Simulation summary

Formula & Space group & Case & Method & Remark & Result \\
\hline
InGa$_{3}$AsBi$_{3}$ & Amm2 & (001) biaxial strain, ε = -0.5% & DFT-PBEsol & - & frequency of the lowest Γ-point optical mode (negative values denote imaginary frequencies) 25.85 cm^-1 \\
L12 TiCo3 & Pm-3m & -1.2% biaxial strain in the (111) plane & MN15-L & doubtful & net magnetization 0.68 μ_B/atom \\
In$_{7}$P$_{4}$As$_{3}$ & R3m & - & PET-OMAD-S (machine-learned potential) & - & Voigt–Reuss–Hill shear modulus 28.10 GPa; Young's modulus E in the Hill approximation 72.90 GPa; elastic modulus C$_{11}$ 104.8 GPa; elastic modulus C$_{12}$ 41.63 GPa; elastic modulus C$_{13}$ 33.98 GPa; elastic modulus C$_{33}$ 110.8 GPa \\
Bi$_{4}$Mg$_{5}$Sr & P$\bar{3}$m1 & - & rMS-RPBEl & - & mean atomic volume 30.8 Å³/atom \\
Ir$_{2}$ZrSc & P4/mmm & - & DFT (r2SCAN) & - & basal-plane resistivity scaling figure of merit (ρ$_{0λ}$) 18.86 10⁻¹⁶ Ω m²; c-axis resistivity–mean free path product 6.754 10⁻¹⁶ Ω m² \\
MoTeS$_{4}$ & P2/m & - & DFT (LDA) & doubtful: it includes the strain energy of another functional's geometry & formation energy from the elements -0.43 eV per atom \\
Ga$_{2}$NiRhCa & I$\bar{4}$m2 & - & DFT (r2SCAN) & - & ρ$_{ab}$ (phonon-limited, 300 K) 21.53 micro-ohm cm; c-axis resistivity due to electron-phonon scattering at 300 K 12.28 micro-ohm cm; electron-phonon interaction constant lambda 0.312; electron MFP at 300 K 8.799 nm \\
Cu$_{3}$AuLi$_{2}$ & P4/mmm & - & hybrid DFT (HSE06) & - & calculated energy gap 0.00 eV \\
Z-phase CrTaN & P4/nmm & - & hybrid DFT (HSE06) & - & average DOS within approximately ±0.2 eV of the Fermi level 0.269 states/eV per atom; Voigt–Reuss–Hill shear modulus 209.8 GPa; Young's modulus E in the Hill approximation 520.4 GPa; elastic modulus C$_{11}$ 687.0 GPa; elastic modulus C$_{12}$ 254.9 GPa; elastic modulus C$_{13}$ 150.2 GPa \\
NbRb$_{2}$SeCl$_{5}$ & I4mm & at 4 gigapascals & optB88-vdW & - & calculated energy gap 1.13 eV \\
ordered ScSi$_{0.5}$Ge$_{0.5}$Se$_{3}$ & R3 & - & GW (G0W0 from HSE06) & - & calculated energy gap 2.51 eV \\
ZnPtRuZr & Pmmm & - & DFT-PBEsol & - & bulk modulus B 202 GPa \\